compound & system & theory & remark & transition level above valence band of amorphous ZrO2 (+2/0) [eV] \\
\hline
O vacancy in the vicinity of the a-Al₂O₃/a-ZrO₂ interface & 1.9 Å from interface 1 on the amorphous Al₂O₃ side & HISS & one site in one model; includes a wider rearrangement of the stack; a lower structure may be missing; the same calculation in HSE06 missed its lab check & 5.25 \\